Calculated properties

tetragonal YIr2Al2 [P4/nmm] by DFT-r2SCAN → absorptive part ε2 of the interband dielectric function averaged from 800 to 2500 nm 28